Computed values

r2SCAN+rVV10 run on GeWTe3 [Pnma] finished: density ρ = 7.81 g cm⁻³, E_compound − E_competing phases = 106 meV/atom, cohesive energy = 3.98 eV per atom, DOS(E_F) = 0.23 per eV per atom
DD-RSH-CAM with spin-orbit coupling run on LiSrP [P6_3/mmc] finished: theoretical DD-RSH-CAM direct–fundamental gap difference E_g,dir − E_g = 0.07 eV